Computed values

1. Si-doped antipolar o-ZrO₂ (Pbca) with Si on 6.25% of cation sites and 3.12% of O sites vacant without charge compensation, unstressed, disorder represented by a single Zr₃₀Si₂O₆₂ quasirandom cell: PBEsol (remark: not checked against measurements) energy relative to the polar orthorhombic Pca2_1 phase 18.7 meV per formula unit
2. NiAl in Pm-3m, #221, B replacing Al: RPBE + defect scattering theory (remark: not checked against measurements; may not be converged with the cell's size) specific residual resistivity (dilute limit) 3.19 μΩ cm per at.%
3. the reaction cyclo[CH2CH2CH2CH2CH2CH2]* → cyclo[CH2CH2CH2CH2CH2CH]* + H* on Si-terminated Mo5Si3(110): optB88-vdW//rev-vdW-DF2 (remark: not checked against measurements) ΔrE for separately adsorbed species -0.10 eV
4. Nb at the coincidence-site interface formed by Mo(110) and 3C-SiC(111) with Si termination, Mo replaced by a solute atom 1.0 Å from the interface, coverage one solute per 0.84 nm², 6 and 5 surface cells matched, relative rotation 19.5°, SiC strained 2.3% and 0.2%: r²SCAN (remark: not checked against measurements; an idealized interface, with no sites tried inside the SiC) solute segregation energy, referenced to a substitutional site in bulk Mo (negative values favour segregation) -0.24 eV